Simulation summary

[RPBE on rescaled r²SCAN geometries] NiAl (nickel monoaluminide) (Pm-3m), free-standing [110] NW (diameter 1.15 nm), 36 atoms per repeat, as Al18Ni18 (remark: this method missed its lab check on elements' work functions): work function Φ = 4.33 eV